Simulation summary

Mn2WV2 (R-3m, no. 166) / HSE06 hybrid DFT (remark: doubtful: a missing or small moment may come from starting with too little spin, or none) / volume 12.5 Å³ per atom
SnP (P-3m1) / rev-vdW-DF2 / volume 25.4 Å³ per atom
La2FeAlO6 (C2/m), +3% biaxial strain in the (001) plane / r2SCAN meta-GGA / volume 12.0 Å³ per atom
Mo2V3NbSi2 (Pmm2, no. 25), +0.5% uniaxial strain along [010] / MACE-MPA-0 (machine-learned potential) / volume 14.4 Å³ per atom